DFT results

1. GeSi3Sn2 (Imm2, #44), +1.6% uniaxial strain along [001], other dimensions held: SCAN electronic density of states near the Fermi level (within about 0.2 eV) 0.052 states/eV per atom, total energy per atom referenced to zero strain 2.352 meV per atom, tension-positive uniaxial stress 1.807 GPa
2. Al5BiSb4 (R3m, #160): DFT-LDA V/N 28.8 Å^3/atom